First-principles data

Within r2SCAN meta-GGA, an orthorhombic Zr6AlN4(001) slab in Cmcm is found to have a specific surface energy of 1.9 J/m².
Within r2SCAN+rVV10, the (100) surface of CuGeAsTe in Pca21 is found to have a specific surface energy of 0.5 J/m².
Within r2SCAN meta-GGA, a rhombohedral Ga4Co8Fe3Hf(11-20) slab in R-3m is found to have a specific surface energy of 2.1 J/m².
Within r2SCAN meta-GGA, an orthorhombic AuLaS2(001) slab in Pbcm is found to have a specific surface energy of 0.6 J/m².
Within RPBE against the same mixture relaxed again, tetragonal InPd7Si2 in I4/mmm (compare: mixture) is found to have a RPBE reaction energy for formation from the competing phases of 1 meV atom⁻¹.
Within r2SCAN meta-GGA, NbPt2Zn in P4/mmm is found to have a density ρ of 15.02 g/cm3, a ΔE vs. competing phases of -26 meV atom⁻¹, an E_coh per atom of 5.52 eV/atom and an electronic density of states at the Fermi level N(E_F) of 0.32 per eV per atom.
cubic IrGe2 in Fm-3m was studied in r2SCAN meta-GGA, where its density ρ equals 10.82 g/cm3, its ΔE vs. competing phases equals 52 meV atom⁻¹, its E_coh per atom equals 5.18 eV/atom and its electronic density of states at the Fermi level N(E_F) equals 0.38 per eV per atom.
Within r2SCAN, against HSE06's band edges, Li on Zn's site in Zn2SnSiN4 in Pmn21 is found to have a deepest defect level measured from the nearest band edge of 0.50 eV and an acceptor transition level relative to the valence band maximum of 0.50 eV.
Within r2SCAN meta-GGA, rhombohedral Nb7Zr in R-3m is found to have a volume of 19 Å3/atom.
Within r2SCAN+rVV10, harmonic, rhombohedral InHgAsSe in R3m is found to have a lowest Γ-point optical phonon frequency (r2SCAN, negative if imaginary) of 24 cm-1, a highest Γ-point phonon frequency without LO-TO splitting (r2SCAN) of 221 cm-1, a lowest cell-doubling phonon frequency (r2SCAN, negative if imaginary) of 17 cm-1, a largest imaginary phonon frequency (r2SCAN, given as negative, 0 if none) of 0 cm-1, a maximum phonon frequency (r2SCAN) of 229 cm-1 and a mean phonon wavenumber at the r²SCAN level of 124 cm-1.
B2 ZnAu in Pm-3m was studied in r2SCAN meta-GGA, where its E_f equals -0.2 eV/atom. Measurements on ZnAu (Pm-3m) find a formation enthalpy of -46.1 kJ/mol (298 K).
Cs16SF15 in Fm-3m was studied in r2SCAN meta-GGA (remark: the magnetic order is undecided), where its site magnetic moment (max.) equals 0.80 μ_B, its magnetization equals 0.01 T and its energy change from FM to the most stable non-FM ordering equals 1 meV per magnetic atom.
Cs2SrBr4 in I4/mmm was studied in TDDFT on the F centre (PBE0, in an embedded cluster), where its mean F-center absorption energy (TDDFT) equals 1.86 eV, its TD-DFT energy of the lowest component of the F-centre absorption band equals 1.752 eV and its F-centre absorption band splitting by time-dependent density functional theory equals 0.31 eV.
tetragonal Ni8Si in I4/mmm was studied in DFT (PBEsol), where its volume equals 10 Å3/atom.
Within r2SCAN meta-GGA, a cubic GaPdNb6(111) slab in Pm-3 is found to have a r2SCAN molecular adsorption energy of N2 of -2.31 eV.
a hexagonal Y2Ge(10-10) slab in P-62m was studied in r2SCAN meta-GGA (remark: on (10−10), next to Y), where its r2SCAN activation energy for dissociation of adsorbed CH4 equals 0.79 eV, its energy barrier for dissociating gaseous CH4 on the surface (r²SCAN) equals 0.558 eV, its r²SCAN co-adsorption energy of adjacent CH4 fragments equals -1.40 eV and its CH4 dissociation TS energy (r2SCAN) equals 0.56 eV.
an orthorhombic Zr3GeC(010) slab in Cmcm was studied in r2SCAN meta-GGA, where its work function equals 4.5 eV.
Within a search for hops corrected in HSE06 (with a learned potential, which alone relaxed some or all structures), orthorhombic SrZnO2 (strontium zinc oxide) in Pnma is found to have a hydrogen interstitial migration energy along the most favorable pathway (HSE06) of 0.436 eV.
Within r2SCAN+U, Sr2MoO5 in P1 is found to have a magnetic moment of 0.0 μ_B/atom.
Within r2SCAN+D4, monoclinic AlCuP2S6 in P21/c is found to have a bulk modulus B_0 of 37 GPa.
KCuO in I4/mmm was studied in r2SCAN+U, where its elastic shear modulus equals 15 GPa and its Young's modulus equals 40 GPa.
Within r2SCAN meta-GGA, hexagonal Sn6Mn6Ti in P6/mmm is found to have a theoretical electronic band gap of 0.0 eV.
Within r2SCAN meta-GGA, monoclinic Hf2MgN3 in C2/m is found to have a surface energy of the most stable facet and termination of 1.45 J/m² and a Φ (lowest-energy face, lowest-energy termination) of 2.04 eV.
monoclinic Cr3In2O8 in C2/m was studied in r2SCAN+rVV10 (remark: the magnetic order is undecided), where its magnetic moment equals 0.0 μ_B/atom.